Calculated properties

Compound & Space group & Functional & Remark & ΔE_mix vs. P-31m IrCoPbO6 and P-31m IrCoGeO6 [meV/atom] \\
\hline
Ir2Co2PbGeO12 & P31m & DFT-PBEsol & doubtful & -7.112 \\